We ran optB86b-vdW on RuRh₂NiAl₄ (Amm2) and found that its calculated energy band gap is 0.00 eV.
We ran HSE06 hybrid DFT on Ti₃MoZn₂ (Cmmm) and found that its calculated energy band gap is 0.00 eV.
We ran HSE06 hybrid DFT on a TiMo₂Al₂(100) slab (P4/mbm) (10.1 Å slab) and found that its calculated energy band gap is 0.00 eV.
We ran TPSSh on Cd₂Sn₂PAs₃ (C2) and found that its calculated energy band gap is 0.35 eV.
We ran HSE06 hybrid DFT on a Ni₂Si(010) slab (Pmmn) (7.5 Å slab) and found that its calculated energy band gap is 0.00 eV. In experiments on bulk Ni2Si (Pnma), the band gap is 0 eV (metallic, no gap).
When Ni6TiSi2Ge2 (Amm2) is calculated with HSE06 hybrid DFT, the calculated energy band gap is 0.00 eV.
We ran DFT (PBEsol) on a Zr₆C₅(110) slab (C2/m) (14.2 Å slab) and found that its calculated energy band gap is 0.00 eV.
We ran HISS on La5Ag4Cu (P4/mmm) and found that its calculated energy band gap is 0.00 eV.
When a MnFePdNi(112̄0) slab (P3m1) (6.4 Å slab) is calculated with r2SCAN meta-GGA, the calculated energy band gap is 0.00 eV.
We ran DFT (PBEsol) on Zr₈SnSi₃Ge₄ (Cm) and found that its calculated energy band gap is 0.00 eV.
When InBiTe₂ (Cm) is calculated with optB88-vdW, the calculated energy band gap is 0.00 eV.
When a PdAuSnSb(112̄0) slab (P3m1) (6.3 Å slab) is calculated with HSE06 hybrid DFT, the calculated energy band gap is 0.00 eV.
When a (100) film of TiSiSb (about 9 Å thick (on the ordered crystal's own axes)) is calculated with HSE06 hybrid DFT, the calculated energy band gap is 0.00 eV.
When an AuCrTe₂(101̄0) slab (R3̄m) (5.7 Å slab) is calculated with r2SCAN meta-GGA, the calculated energy band gap is 0.00 eV.
We ran HSE06 hybrid DFT on a Pb₄SnSeTe₄(112̄0) slab (R3̄m) (9.0 Å slab) and found that its calculated energy band gap is 1.27 eV.
When a CaLa₂Te₃(101̄0) slab (P3̄m1) (3.9 Å slab) is calculated with r2SCAN meta-GGA, the calculated energy band gap is 0.00 eV.
When the (11-20) surface of Sr2RhGa (R3m) (4.3 Å film) is calculated with HSE06 hybrid DFT, the calculated energy band gap is 0.00 eV.
We ran DFT-LDA on a (101̄0) surface slab of MgPd₃Cu₂ (roughly 7 Å in thickness, corresponding to a {211} face of the cubic parent) and found that its calculated energy band gap is 0.00 eV.
We ran HSE06 hybrid DFT on a (101) surface slab of Sc₅Pd₄Al (roughly 10 Å in thickness, corresponding to a {510} face of the cubic parent) and found that its calculated energy band gap is 0.00 eV.
We ran DFT (PBEsol) on a (100) surface slab of CuNiO₂ (about 7 Å thick, orientation given in the ordered crystal's axes, with sodium in place of the outermost copper) and found that its calculated energy band gap is 0.00 eV.
We ran HSE06 hybrid DFT on a BeO(0001) slab (P6₃/m) (6.9 Å slab) and found that its calculated energy band gap is 7.45 eV. In experiments on bulk BeO (P63mc), the band gap is 10.59 eV (ground-state structure, not zinc-blende).
We ran AM05 on a TiNi₂Si₃(101) slab (I4/mmm) (7.3 Å slab) and found that its calculated energy band gap is 0.00 eV.
We ran HSE06 hybrid DFT on the (11-20) surface of Zr2BTe (P63/mmc) (3.6 Å film) and found that its calculated energy band gap is 0.00 eV.
When CaSn₂Se₃ (C2/m) is calculated with HSE06 hybrid DFT, the calculated energy band gap is 0.81 eV.